formula	symmetry	method	theoretical smallest valence-to-conduction band gap at the same k-point [eV]
PbSnS2	#26	LDA	1.024